Computed values

ReCo<sub>2</sub>Pd<sub>2</sub> (space group I4/mmm)
functional: the learned potential PET-OMATPES
height above the crystal of the lowest other structure found, in a learned potential at its own relaxed structures: -45 meV per atom

Cs2Sm4O7 (space group R32)
functional: the learned potential PET-OMat
height above the crystal of the lowest other structure found, in a learned potential at its own relaxed structures: -157 meV per atom

Sr<sub>3</sub>Ir<sub>2</sub>O<sub>9</sub> (space group R-3m)
functional: the learned potential PET-OMATPES
height above the crystal of the lowest other structure found, in a learned potential at its own relaxed structures: 27 meV per atom

Th2Ir2In (space group P4/mbm)
functional: the learned potential PET-MAD
height above the crystal of the lowest other structure found, in a learned potential at its own relaxed structures: 10 meV per atom

Ca2BC2 (space group I4/mmm)
functional: the learned potential PET-OMATPES
height above the crystal of the lowest other structure found, in a learned potential at its own relaxed structures: -12 meV per atom

LuAuBe (space group P6<sub>3</sub>/mmc)
functional: the learned potential PET-MAD
height above the crystal of the lowest other structure found, in a learned potential at its own relaxed structures: -40 meV per atom

Cs8Te3 (space group Pm-3m)
functional: the learned potential PET-MAD
height above the crystal of the lowest other structure found, in a learned potential at its own relaxed structures: -6 meV per atom

AlCrVO<sub>4</sub> (space group Imma)
functional: the learned potential PET-OMATPES
height above the crystal of the lowest other structure found, in a learned potential at its own relaxed structures: 87 meV per atom

Li<sub>2</sub>EuPb (space group Fm-3m)
functional: the learned potential PET-OMATPES
height above the crystal of the lowest other structure found, in a learned potential at its own relaxed structures: 28 meV per atom